formula & system & functional & result \\
\hline
homogeneous gas reaction in which MoI₄ and BCl₃ swap ligands to yield MoClI₃ and BCl₂I & - & ωB97X-D3(BJ) & Mo–I bond distance (reacting bond, first reactant) 2.53 Å; MBO of the reacting Mo–I bond in reactant 1 1.28; Hirshfeld partial charge on the Mo atom of the first reactant 0.34 e; R_B–Cl (reacting bond in reactant 2) 1.74 Å; Mayer bond order (MBO) of the reactive B–Cl bond in the second reactant 1.33; Hirshfeld charge on B in the second reactant 0.16 e \\
saddle point for the gas-phase MoI₄ + BCl₃ → MoClI₃ + BCl₂I ligand-exchange reaction & step 1 of 2 on the triplet surface & ωB97X-D3(BJ) & molybdenum–iodine distance for the bond that the reaction cleaves 2.61 Å; MBO of the Mo–I bond that breaks in the reaction 1.01; boron–chlorine distance for the bond that the reaction cleaves 1.84 Å; MBO of the B–Cl bond that breaks in the reaction 0.98; Mo-Cl internuclear distance for the bond formed in going from reactants to products 2.63 Å; molybdenum-chlorine bond order from Mayer analysis for the bond that the reaction forms 0.43 \\